Calculated properties

1. polar orthorhombic (Pca21) ZrO2 with Mg on 3.12% of the cation sites, compensating vacancies on 1.56% of the O sites and uncompensated vacancies on 3.12% of the O sites, stress-free, one quasi-random Zr31MgO61 cell: r²SCAN+rVV10 average QTAIM atomic charge of Mg 1.77 e, average QTAIM atomic charge of Zr 2.61 e, average QTAIM atomic charge of O -1.35 e